Computed values

Al1 As3 Ga2 In1 Sb1 (Amm2), +1.5% biaxial strain in the (001) plane by DFT-r2SCAN => total energy per atom referenced to zero strain 3.441 meV per atom, mean in-plane stress σ∥ (positive = tensile) 1.402 GPa
Bi1 Nb1 O4 (Cmc2_1), -1% biaxial strain in the (001) plane by PET-OMAD-S (machine-learned potential) => total energy per atom referenced to zero strain 1.969 meV per atom, mean in-plane stress σ∥ (positive = tensile) -2.293 GPa
Ge5 Si2 Sn1 (Cmm2), +4.5% biaxial strain in the (001) plane, other dimensions held by PET-OMat-S (machine-learned potential) => total energy per atom referenced to zero strain 37.59 meV per atom, mean in-plane stress σ∥ (positive = tensile) 4.953 GPa
K2HfTeO6 (Fm-3m), +2.4% uniaxial strain along [001] by DFT-r2SCAN => total energy per atom referenced to zero strain 7.707 meV per atom, tension-positive uniaxial stress 7.702 GPa
Cd5 Hg3 S8 (P3m1), -2% biaxial strain in the (0001) plane by Stillinger-Weber (force field) => total energy per atom referenced to zero strain 8.233 meV per atom, mean in-plane stress σ∥ (positive = tensile) -2.719 GPa
tetragonal rutile SnO2, +2% biaxial strain in the (100) plane by DFT-r2SCAN => total energy per atom referenced to zero strain 8.526 meV per atom, mean in-plane stress σ∥ (positive = tensile) 5.609 GPa
Cd1 K2 Si1 Te4 (I-42m), +3.6% shear strain between [110] and [001] by DFT-r2SCAN => total energy per atom referenced to zero strain 1.217 meV per atom, shearing stress (τ) 0.324 GPa
Hg4 Se5 Te1 Zn2 (P3m1), +3% biaxial strain in the (10-10) plane by SOGGA => total energy per atom referenced to zero strain 11.08 meV per atom, mean in-plane stress σ∥ (positive = tensile) 2.255 GPa